Calculated properties

Task: estimate the r2SCAN meta-GGA result for LuRu3B2 (space group P6/mmm).
Answer: interband part of Im ε(ω) at a photon energy of 0.5 eV 55, interband part of Im ε(ω) at a photon energy of 0.75 eV 40, interband part of Im ε(ω) at a photon energy of 1 eV 51, interband part of Im ε(ω) at a photon energy of 1.25 eV 46, interband part of Im ε(ω) at a photon energy of 1.5 eV 22 and interband part of Im ε(ω) at a photon energy of 2 eV 16

Task: estimate the r2SCAN meta-GGA result for rhombohedral Na₄BiNp₃S₈ (space group #166).
Answer: net magnetization 0.75 μ_B/atom